Simulation summary

| crystal | space group | case | functional | result |
|---|---|---|---|---|
| RuCo$_2$NiSi$_8$ | Cmmm | - | vdW-DF-cx | density of states within about 0.4 eV of the Fermi level 0.334 states/eV per atom |
| TiVSi$_4$ | P2/c | neutral point defect v$_\text{Si}$ (next to 5 Si, 2 Ti and 3 V), 24-site supercell | GGA-PBEsol | density of states within about 0.4 eV of the Fermi level 0.435 states/eV per atom |
| ZrTi$_7$N$_4$ | Amm2 | neutral point defect V$_\text{Ti}$ (site 3 of 4), 24-site supercell | GGA-PBE | density of states within about 0.4 eV of the Fermi level 0.649 states/eV per atom |
| Hf$_6$Al$_2$CN | C2/m | neutral point defect Al$_\text{Hf}$ (next to 1 C and 1 N), 30-site supercell | GGA-PBE | density of states within about 0.4 eV of the Fermi level 0.541 states/eV per atom |
| Hf$_3$ZrC$_2$N$_2$ | Pm | neutral point defect V$_\text{N}$ (next to 4 Hf and 2 Zr), 32-site supercell | DFT-LDA | density of states within about 0.4 eV of the Fermi level 0.232 states/eV per atom |
| TiMo$_7$N$_8$ | P3m1 | point defect C$_\text{N}$ (site 2 of 4), substitution level 1/16 | GGA-PBE | density of states within about 0.4 eV of the Fermi level 0.456 states/eV per atom |
| copper | Fm$\bar{3}$m | - | WC | density of states within about 0.4 eV of the Fermi level 0.284 states/eV per atom |
| NbMo$_3$S$_4$Se$_4$ | Pm | point defect Sb$_\text{Se}$ (site 1 of 4), 12.5% Sb doping | rev-vdW-DF2 | density of states within about 0.4 eV of the Fermi level 0.280 states/eV per atom |
| Cd3SeTe2 | C2 | neutral Te-on-Cd antisite (next to 2 Se and 2 Te), 24-atom cell | r²SCAN | density of states within about 0.4 eV of the Fermi level 0.033 states/eV per atom |
| RuCuAl$_2$ | Cmme | point defect Pt$_\text{Cu}$, substitution level 1/8 | DFT-LDA | density of states within about 0.4 eV of the Fermi level 0.483 states/eV per atom |
| Ti$_7$WC$_4$ | R3m | point defect Cl$_\text{C}$ (next to 6 Ti), substitution level 1/8 | GGA-PBEsol | density of states within about 0.4 eV of the Fermi level 0.753 states/eV per atom |
| Ti$_4$CN$_3$ | Pm$\bar{3}$m | neutral point defect V$_\text{Ti}$ (next to 2 C and 4 N), 32-site supercell | GGA-PBE | density of states within about 0.4 eV of the Fermi level 0.322 states/eV per atom |
| AlB2-type ZrB2 | P6/mmm | neutral Zr vacancy, 24-atom cell | r²SCAN | density of states within about 0.4 eV of the Fermi level 0.175 states/eV per atom |
| VTaSe$_4$ | P$\bar{6}$m2 | - | PBE+D3(BJ) | density of states within about 0.4 eV of the Fermi level 0.571 states/eV per atom; spin polarisation near the Fermi level -14.53 %; largest spin moment on one atom 0.834 μB |
| Sn$_5$C$_4$Ge | Cm | neutral point defect V$_\text{C}$ (site 1 of 4), 30-site supercell | rVV10 | density of states within about 0.4 eV of the Fermi level 0.214 states/eV per atom |
| Hf$_3$Zr | Pmm2 | - | GGA-PBE | density of states within about 0.4 eV of the Fermi level 0.883 states/eV per atom |
| WGeSi | I4mm | point defect Sb$_\text{Si}$, substitution level 1/9 | GGA-PBEsol | density of states within about 0.4 eV of the Fermi level 0.230 states/eV per atom |
| VGe$_3$ | Pm$\bar{3}$n | neutral point defect v$_\text{V}$, 32-site supercell | r²SCAN | density of states within about 0.4 eV of the Fermi level 0.508 states/eV per atom; spin polarisation near the Fermi level -1.87 %; net spin moment of the cell 13.54 μB; largest spin moment on one atom 1.791 μB |
| Au$_3$Cu$_5$Sn$_8$ | P2/m | point defect In$_\text{Sn}$ (site 3 of 4), substitution level 1/16 | r²SCAN | density of states within about 0.4 eV of the Fermi level 0.325 states/eV per atom |
| TiNbN2 | I41/amd | neutral N vacancy, 32-atom cell | GGA-PBEsol | density of states within about 0.4 eV of the Fermi level 0.456 states/eV per atom |
| Nb4N3 | Fmmm | - | GGA-PBEsol | density of states within about 0.4 eV of the Fermi level 0.383 states/eV per atom |
| LaCo$_2$Ge$_2$ | I4/mmm | point defect Bi$_\text{Ge}$, 25% Bi doping | r²SCAN | density of states within about 0.4 eV of the Fermi level 0.702 states/eV per atom; spin polarisation near the Fermi level -30.59 %; net spin moment of the cell 4.532 μB; largest spin moment on one atom 1.175 μB |
| VTiCN | R3m | - | GGA-PBEsol | density of states within about 0.4 eV of the Fermi level 0.426 states/eV per atom |
| NiAs-type AuSn | - | (11$\bar{2}$0) surface, slab thickness = 4.3 Å | GGA-PBE | density of states within about 0.4 eV of the Fermi level 0.444 states/eV per atom |